First-principles data

We ran rev-vdW-DF2 on CH3CCH on Si-terminated NbSi2(10-12) and found that its shortest bond from adsorbate C to surface Si is 1.89 Å, its shortest bond from adsorbate C to surface Nb is 2.37 Å, its C-H bond length within the adsorbate is 1.10 Å and its longest C-C bond length within the adsorbate is 1.51 Å.

When the Σ41 (910)[001] symmetric tilt grain boundary in fcc Ir is calculated with r²SCAN, the radius of the largest interstitial hole, to the nearest nucleus is 2.39 Å.

We ran optB88-vdW//rev-vdW-DF2 on cyclo[C(CH2CH3)(SiCl3)CHCHCHCH] adsorbate on the Ni-terminated δ-Ni2Si(100) facet (axes b < a < c) (remark: the same calculation in rev-vdW-DF2 missed its lab check on binding energies) and found that its harmonic free energy of adsorption at 10 Pa (200 °C) is -0.47 eV, its harmonic free energy of adsorption at 10 Pa (300 °C) is -0.16 eV and its harmonic free energy of adsorption at 10 Pa (400 °C) is 0.15 eV.

We ran TASK on r2SCAN geometries on indium-doped Si3Ge (P-4m2) containing 2.5×10²⁰ cm⁻³ of substitutional In_Si (0.694% of that sublattice) (ordered alloy, periodic array of neutral dopants, site beside 2 Si and 2 Ge, at the undoped r2SCAN lattice, site symmetry mm2, no spin-orbit coupling) (remark: the same calculation in HSE06 missed its lab check; another form is close in energy, and other methods may prefer it) and found that its optical effective mass along c (undoped host with as many holes in rigid bands) is 0.284 m_e and its optical effective mass perpendicular to c (undoped host with as many holes in rigid bands) is 0.287 m_e.

When the gas-phase reaction MoO2Br2 → MoO2Br + Br is calculated with r2SCAN-D4//PBE0-D3(BJ), the bond dissociation enthalpy at 298 K is 367.1 kJ/mol.

When isopropoxodimethylaluminium adsorbed on a full inhibitor layer of bis(dimethylamino)dimethylsilane (bound by SiMe2(NMe2)2 + H* → SiC4H12N* + C2H7N; 2.1 per nm²) on amorphous SiO2 with 4.1 OH per 100 Å² of surface (lateral cell area: 1.45 nm²) is calculated with ωB97M-V//r2SCAN+rVV10 (remark: not checked against measurements; one patch of a glass that a learned potential made; the slab has a lower form), the molecular adsorption energy (negative if bound) is -1.46 eV.

We ran HSE06 on an O vacancy (charge +1; the missing O was bonded to 2 In and 1 Ga; nearest metals Ga at 1.9 Å, In at 2.0 Å, In at 2.7 Å, In at 3.3 Å and In at 3.5 Å) in non-crystalline In-Ga oxide of metal composition In:Ga = 2:1 (remark: not checked against measurements; a learned potential made the glass; it may ionize in a larger cell) and found that its energy relative to the mean of the two neighbouring charge states (positive if this form is never stable) is 1.23 eV.

We ran ωB97M-V//ωB97X-D3(BJ) on the gas-phase dissociation MgCl(OiPr)⁺ → MgCl + OiPr⁺ (rearranged) (remark: not checked against measurements) and found that its dissociation energy at 0 K is 0.57 eV.

We ran BEEF-vdW on rev-vdW-DF2 geometries on an ordered monolayer of the thiol C11H22S (R-SH → RS* + H*, R = undec-10-enyl, H* on a surface anion) on pristine (0001) face of the α polymorph of Al2O3 (Γ = 5.11 molecules nm⁻², 1/cell) (remark: not checked against measurements) and found that its reaction energy per molecule (from the uncoated surface and the gas, negative if favourable) is -1.84 eV.

We ran ωB97M-V/SMD//B3LYP-D4 with no outer waters on [Co(HO2)3(H2O)3]⁻ dissolved in water (octahedral, quartet, ligand bound by 3 O, protonated at O ×3; ligand, in any protonation state: peroxide) and found that its intrinsic atomic orbital charge on Co is 1.35 e, its mean intrinsic atomic orbital charge per HO2 ligand is -0.80 e, its mean intrinsic atomic orbital charge per water ligand is 0.02 e, its intrinsic atomic orbital charge on the most positive H is 0.420 e and its spin population on Co is 2.73.

We ran r²SCAN on planar-constrained hexagonal h-Al0.67Sc0.33N with 8.33% of the cations replaced by B (pinned to the wurtzite polymorph's (0001) surface mesh, biaxial in-plane strain of +2%, cation disorder from a single Al28Sc16B4N48 SQS) (remark: not checked against measurements) and found that its lattice constant a is 3.312 Å and its lattice constant c is 4.517 Å.

When Ru self-diffusion in bulk hcp Ru is calculated with PBEsol (remark: the same calculation in r2SCAN missed its lab check), the migration barrier of the Ru vacancy is 2.45 eV and the migration barrier of the Ru self-interstitial is 0.00 eV.

When the homogeneous gas-phase protolytic reaction between SiHCl3 and (CH3)2NNH2 producing SiHCl2NHN(CH3)2 and HCl is calculated with ωB97M-V//ωB97X-D3(BJ), the reaction enthalpy at 298 K is 13.5 kJ/mol, the Gibbs energy of reaction at 100 °C and 1 bar is 21.4 kJ/mol, the Gibbs energy of reaction at 200 °C and 1 bar is 24.0 kJ/mol, the Gibbs energy of reaction at 300 °C and 1 bar is 26.6 kJ/mol and the Gibbs energy of reaction at 400 °C and 1 bar is 29.2 kJ/mol.

When the reaction SiH2Cl* + H* → SiH2* + HCl(g) (elimination from an adsorbed fragment; the group's Cl leaves with the other site's H) at neighbouring atoms of two dimers in one row (Ge-SiH2Cl and Ge-H) on otherwise H-covered Ge(001) with a (2×1) reconstruction (2.56 nm² slab cell) is calculated with RPBE//r2SCAN+rVV10 (remark: not checked against measurements; the path's product lies well above the lowest), the reaction energy (to the separated products) is 2.48 eV, the reaction energy (to the adsorbed products, before desorption) is 2.49 eV and the desorption energy of the gaseous product is -0.01 eV.

We ran r²SCAN on polar orthorhombic (Pca21) ZrO2 with Sc on 6.25% of the cation sites and compensating vacancies on 1.56% of the O sites ((111) film at +1% biaxial strain, one quasi-random Zr30Sc2O63 cell, uniform polarization reversal with oxygen crossing the cation planes, through Pbcm) (remark: the same calculation in r2SCAN+rVV10 missed its lab check; real films switch at far lower fields) and found that its intrinsic coercive field from the path's steepest slope (forward) is 15.9 MV/cm and its intrinsic coercive field from the path's steepest slope (backward) is 15.6 MV/cm.

We ran ωB97X-D3(BJ) on the saddle point for the gas-phase SiH2I2 + SiH4 → SiH3SiHI2 + H2 silylation reaction (singlet PES) and found that its magnitude of the imaginary frequency is 1354 cm-1, its Si-H distance (additional bond between the two reactants) is 1.58 Å, its Si-H Mayer bond order (additional bond between the two reactants) is 0.41 and its total Hirshfeld charge on the first reactant's atoms is -0.13 e.

When Pt7Cu (Fm-3m, no. 225) is calculated with r2SCAN+SOC (remark: not checked against measurements), the squared Drude plasma energy is 39.0 eV².

We ran PBEsol + Boltzmann transport with a constant relaxation time on CaAgBi (P63/mmc, no. 194) (crystal structure from r2SCAN) (remark: the same calculation in r2SCAN missed its lab check on Hall coefficients for a constant mean free path; without dispersion, so weakly bound layers or chains may lie too far apart; its Fermi surface is small, so slight doping could change this greatly; the mean Hall coefficient's sign depends on the scattering that is assumed; so anisotropic that a polycrystal's value can lie far from the mean) and found that its ordinary weak-field Hall coefficient at 295 K (negative if electron-like) (field along a) is 33.3 ×10⁻¹⁰ m³/C, its ordinary weak-field Hall coefficient at 295 K (negative if electron-like) (field along c) is -15.7 ×10⁻¹⁰ m³/C and its ordinary weak-field Hall coefficient at 295 K (negative if electron-like) (averaged over directions) is 17.0 ×10⁻¹⁰ m³/C.

We ran PBEsol on Cu migration by the interstitial mechanism in rutile SnO2 (P42/mnm) (path: the lowest for long-range travel along one line, charge +2) (remark: not checked against measurements) and found that its migration barrier is 0.29 eV and its migration volume (positive if pressure raises the barrier) is 0.6 Å³.

When a manganese-on-germanium substitution (Mn_Ge) in rutile germania (P42/mnm, no. 136) (ground-state configuration in each charge state) is calculated with HSE06 (remark: not checked against measurements), the relaxation volume (charge 0) is -0.4 Å³.

When the gas-phase ion-pair formation e⁻ + SiN → Si⁻ + N⁺ + e⁻ (parent molecule: silicon mononitride) is calculated with B2GP-PLYP-D3(BJ)//ωB97X-D3(BJ) (remark: not checked against measurements), the thermochemical threshold energy at 0 K is 17.53 eV.

We ran r2SCAN+rVV10 on one N2 molecule in organosilicate glass (SiCOH) with one methyl group to each Si (modelled as Si22C22O33H66) (at one cell's lowest site, centred 2.29 Å from the nearest atom of the undisturbed glass, closest contact N to H 2.69 Å) (remark: not checked against measurements; the glass is a bond-switching model) and found that its solution energy (from the free gas, negative if bound) is -0.19 eV and its zero-point correction to the solution energy is 0.02 eV.

We ran LDA on a van der Waals stack of 4 WS2 layers ordered AbA, BcB, CaC, AbA from the bottom up (anions in capital letters, lowest plane first, gate-doped equally from both sides, carrier distribution at 300 K, atoms not allowed to move, steps give the vacuum over the slab relative to that under it, both extrapolated to the plane equidistant from the topmost and bottommost atoms) (remark: the same calculation in r2SCAN+rVV10 missed its lab check) and found that its electrostatic potential step with 3×10¹³ holes per cm² is -105.3 mV, its electrostatic potential step with 1×10¹³ holes per cm² is -182.3 mV, its electrostatic potential step with 0.3×10¹³ holes per cm² is -220.2 mV, its electrostatic potential step with no carriers is -238.3 mV, its electrostatic potential step with 0.3×10¹³ electrons per cm² is -212.2 mV and its electrostatic potential step with 1×10¹³ electrons per cm² is -159.7 mV.

We ran r2SCAN+rVV10//rev-vdW-DF2 on the reaction Ta((CH3)3CN)(NH3)* → Ta((CH3)3CN)(NH2)* + H* on N-terminated ε-TaN(10-11) (remark: this method puts whole depositions too far uphill) and found that its reaction energy (each species adsorbed separately) is -1.77 eV.